formula, symmetry, case, theory, total spin moment m_s of the cell [Bohr magnetons], largest local magnetic moment (spin contribution) [Bohr magnetons]
FrRb2Br3, P-3m1, "neutral Fr vacancy, 24-atom cell", N12, 0.999, 0.092